DFT results

Crystal	Space group	System	Method	Remark	Result
SiO$_{2}$ with an amorphous structure	-	one H2 molecule, most stable site in a single supercell, center 3.04 Å from the nearest unperturbed host atom, shortest guest–host distance d(H–O) = 2.75 Å	r²SCAN+rVV10	not checked against measurements; a learned potential made the glass	incorporation energy E$_{inc}$ (free-gas reference, negative means bound) -0.14 eV; vibrational zero-point contribution to the solution energy E$_{sol}$ 0.06 eV
the gas-phase reaction SiH2Me2 → SiHMe + CH4	-	-	CCSD(T)//PBE0-D3(BJ)	-	heat of reaction at 298 K (ΔH, negative if exothermic) 219.8 kJ/mol
thermal MoSi$_{2}$ ALD on MoSi$_{2}$(112) (tetragonal, Si-terminated) with the precursor Mo((CH$_{3}$)$_{3}$CN)2(N(CH$_{3}$)$_{2}$)2 followed by the co-reactant SiH$_{3}$N(CH$_{3}$)$_{2}$	-	doses: 10 Pa for 2 s then 100 Pa for 10 s, with 5 s purges	a mean-field microkinetic model on r²SCAN+rVV10//rev-vdW-DF2 (worse than guessing on published processes)	this model missed its lab check; growth from the precursor alone may be false; the model has no sink for the precursor's carbon, so any that stays limits growth; saturation is unsure, as dense layers rebuild the surface; no growth of MoSi2, with solid Si3N4 favoured; that may be false, as this functional puts deposition too far uphill; not yet steady	net Mo growth per cycle at 200 °C 0.062 atoms/nm²; net Si growth per cycle at 200 °C 0.12 atoms/nm²
isolated neutral Al–Ba atom pair	-	lowest-lying state found, central collision (b = 0), energy in the centre-of-mass frame	scalar-relativistic ωB97M-V	not checked against measurements	apsis of the collision at 1000 eV 0.554 angstrom; apsis of the collision at 3000 eV 0.3714 angstrom
adatom of O on free-standing monolayer ZrNCl (β)	-	-	r²SCAN+rVV10 + spin-orbit coupling	one charge is never the lowest in HSE06 (negative U); such values missed their lab check	(−1/−2) level relative to the valence band maximum 2.32 eV; (−1/−2) level's depth below the conduction band minimum -0.13 eV; position of the -1/-2 defect transition level relative to E$_{vac}$ -4.62 eV
Zn(C$_{2}$H$_{5}$)F* → ZnF* + C$_{2}$H$_{5}$* on Ir(111)	-	-	rev-vdW-DF2	this method puts whole depositions too far uphill	ΔE of reaction with adsorbates at infinite separation -0.78 eV
gas-phase reaction Te(NiPr2)2 → Te(NHiPr)(NiPr2) + propene	-	-	r²SCAN-D4//PBE0-D3(BJ)	not checked against measurements	heat of reaction at 298 K (ΔH, negative if exothermic) 61.3 kJ/mol
indium zinc oxide (amorphous, 1 In per 2 Zn)	-	O atom (bonded to 2 In and 2 Zn; 3.55 Å from the defect) at an O vacancy holding one H (charge +1; as H on metal; the missing O was bonded to 1 In and 2 Zn; nearest metals Zn at 1.9 Å, In at 2.0 Å, Zn at 2.0 Å, In at 3.2 Å and Zn at 3.3 Å)	r2SCAN meta-GGA	not checked against measurements; a learned potential made the glass; without the cell's charged background, about 0.2 eV higher per unit of positive charge; with the core hole its sign may differ	initial-state O 1s core-level binding energy shift relative to the O average in the defect-free film 0.30 eV; initial-state O 1s core-level binding energy shift relative to the same atom in the defect-free structure -0.01 eV
gas-phase dissociation La(vinyl)Cl2⁻ → La(vinyl)Cl + Cl⁻	-	-	ωB97M-V//ωB97X-D3(BJ)	not checked against measurements	0 K dissociation energy 2.82 eV
β-Si$_{3}$N$_{4}$(0001) surface with 6.0 NH$_{2}$ and 6.0 NH groups per nm²	-	C atom (in C4H8O; bonded to 3 H and C) of reacted butanal (turned into C4H10NO (with NH2 from the slab, on Si)), surface coverage 0.67 nm⁻²	PBEsol ΔSCF on r²SCAN+rVV10 geometries	its lab check passed, but had no case like this; other products may be lower	carbon 1s ionisation energy referred to the adsorbate-free surface's vacuum level after calibration against a single measured line 289.58 eV
amorphous oxide with a metal composition of In:Ga:Zn = 1:1:2	-	In atom (neighbours O at 2.10, 2.11, 2.12, 2.14 and 2.36 Å; nearest metal Ga at 3.22 Å; 4.22 Å from the defect) at an O vacancy holding one H (charge 0; as H on metal; the missing O was bonded to 1 In, 1 Ga and 2 Zn; nearest metals In at 2.0 Å, In at 2.0 Å, Zn at 2.1 Å, Ga at 2.6 Å and Zn at 3.3 Å)	HSE06 on r²SCAN geometries	not checked against measurements; a learned potential made the glass; it may ionize in a larger cell; this method's Ga and In couplings were 30 to 70% too small in two measured radicals; the isotropic part lacks core polarization; this form is never the stable one in HSE06	¹¹⁵In isotropic hyperfine coupling constant 156 MHz; ¹¹⁵In hyperfine coupling tensor principal component (smallest in magnitude) 154 MHz; ¹¹⁵In hyperfine coupling tensor principal component (intermediate in magnitude) 154 MHz; largest-magnitude eigenvalue of the In-115 hyperfine matrix 160 MHz
gaseous Fe(CO)2⁻	-	doublet, anion of: dicarbonyliron	r²SCAN-D4//ωB97X-D3(BJ)	the quartet is spin-contaminated, so the true gap may differ much; a ground state's spin is unsure	electronic energy of the quartet relative to the doublet -0.31 eV
germanium (Ge)	Fd$\bar{3}$m	1/2[1$\bar{1}$0](111) slip, shuffle set, 2% biaxial tensile strain in the slip plane	r2SCAN meta-GGA	not checked against measurements	unstable stacking energy, atoms relaxed only perpendicular to the fault plane 1534 mJ/m²; normalized displacement at the GSFE curve maximum, with atoms relaxed only normal to the fault plane 0.5; τ$_{max}$ (relaxed only along the normal) 12.95 GPa
PCl$_{3}$(ads) on a-Al$_{2}$O$_{3}$, OH site density 7.2 /nm²	-	adsorbed without dissociation, 0.90/nm²	HSE06-D3//r²SCAN+rVV10	not checked against measurements; one small patch, and a learned potential made the glass; the surface is metastable, as it has a lower form; at best metastable, as a reacted form is lower in r2SCAN+rVV10	adsorption energy E$_{ads}$ (negative = exothermic) -0.83 eV
aqueous cleavage of the Si-F bond of Si(OSiH3)2(OH)-F (a cluster model of fluorinated SiO2) by water	-	neat H₂O, associative path, 3 added explicit H₂O	r²SCAN-D4/SMD//B3LYP-D4	this method missed its lab check; the change with temperature is unreliable	per-bond log10 TST rate (rate in s⁻¹) in water alone at T = 80 °C 3.2; per-bond log10 TST rate (rate in s⁻¹) in water alone at T = 160 °C 3.2
YZn$_{12}$	I4/mmm	r2SCAN-relaxed structure	r²SCAN + Boltzmann transport with a constant mean free path	not checked against measurements	three-axis-averaged transverse orbital Δρ/ρ(0) at Bℓ = 100 T nm (ℓ the mean free path) 2.9 %; three-axis-averaged transverse orbital Δρ/ρ(0) at Bℓ = 1000 T nm (ℓ the mean free path) 73 %; ordinary (orbital) longitudinal magnetoresistance averaged over three axes at a field–mean-free-path product of 100 T nm 1.9 %; ordinary (orbital) longitudinal magnetoresistance averaged over three axes at a field–mean-free-path product of 1000 T nm 31 %
zinc-blende ZnSe	-	Mg$_{i}$ defect, using elemental reference phases for the atomic chemical potentials	HSE06 hybrid DFT	a lower state may be missing; not checked against measurements	midgap formation energy 0.37 eV; equilibrium charge state for a mid-gap Fermi level 2 e; formation energy in the +2 charge state with the Fermi level at the valence band maximum -2.05 eV
V_O in amorphous In-Ga-O (In:Ga = 3:1 at. ratio)	-	E$_{F}$ at CBM, ½O$_{2}$ as reference state, 180-atom structure no. 1	HISS	a learned potential made the glass; not checked against measurements	combined formation (lowest) and long-range migration energy, E$_{f}$ + E$_{b}$, in the +2 charge state 3.72 eV
ferroelectric LiNbO3	R3c	As on Nb's site	r2SCAN meta-GGA	-	As–O nearest-neighbour bond length for charge +4 1.67 angstrom; off-centre displacement of the As atom at charge +4 0.97 angstrom; As–O nearest-neighbour bond length for charge 0 1.79 angstrom; off-centre displacement of the As atom at charge 0 0.05 angstrom; As–O nearest-neighbour bond length for charge -2 1.86 angstrom; off-centre displacement of the As atom at charge -2 0.14 angstrom
interstitial sulfur in the asymmetric Σ75 52.2° grain boundary (3 $\bar{4}$ 0)/(2 $\bar{1}$1 10) of body-centred cubic molybdenum	-	site no. 13 of 93 in order of increasing energy from a machine-learning potential, 0.67 solutes per nm²	DFT (PBEsol)	not checked against measurements	segregation energy relative to the most stable bulk Mo site (negative = bound) -1.75 eV
Ga in place of one W atom 1.2 Å below the Si-terminated tetragonal WSi2(112) surface	-	Ga relaxes off the site	RPBE on rescaled rev-vdW-DF2 geometries	the same calculation in rev-vdW-DF2 missed its lab check on pure metals	substitutional impurity formation energy (μ_Ga set by gaseous GaH$_{3}$ minus 3/2 H$_{2}$, μ_W by bulk solid W) 1.01 eV; segregation energy ΔE$_{seg}$ referenced to a like site 5.1 Å beneath the surface (negative values favour this site) -0.97 eV
gas-phase dissociative electron attachment e⁻ + ZnEt(SMe) → ZnEt⁻ + SMe	-	-	CCSD(T)//ωB97X-D3(BJ)	not checked against measurements	thermodynamic energy threshold E$_{thr}$ at 0 K 2.60 eV
single Ag adatom on the Ag(100) surface	-	-	transition-state theory on RPBE with r²SCAN+rVV10's prefactor	the same calculation in r2SCAN+rVV10 missed its lab check on barriers; the prefactor is assumed, and may be tenfold off	adatom-surface atom exchange rate per path at 25 °C 2600 s⁻¹; adatom-surface atom exchange rate per path at 100 °C 170000 s⁻¹; adatom-surface atom exchange rate per path at 250 °C 1.9e+07 s⁻¹; adatom-surface atom exchange rate per path at 400 °C 2.6e+08 s⁻¹
the aqueous cleavage of the Si-Si bond of SiH(SiH3)2-SiH3 (a cluster model of silicon) by water (helped by HF)	-	3 further explicit waters, etchant at 1 mol/L, direct path with no adduct	ωB97M-V/SMD//B3LYP-D4	this method missed its lab check	Gibbs energy change ΔG for forming the prereaction complex from the separated reactants at 25 °C 29.5 kJ/mol; ΔG‡ relative to separated reactants (Si-O forming, Si-Si breaking, 5 H transfers, 25 °C) 153.6 kJ/mol; free energy of the product complex with respect to the isolated reactants at 25 °C -24.4 kJ/mol